First-principles data

Experimentally, InSb (cubic -43m, F-43m) at ambient pressure has a density of 5770 kg/m³. With DFT (PBEsol), we obtain for indium monoantimonide (P4/mmm) (P = 1.5 GPa) a unit cell dimension a of 3.031 angstrom, a unit-cell edge length c of 5.945 angstrom, a calculated density of 7.194 g/cm3, an average nearest-neighbour interatomic distance of 2.972 angstrom, a distance from indium to the closest atom in its first coordination shell of 2.972 angstrom and a longest In bond length in the first coordination shell of 3.031 angstrom.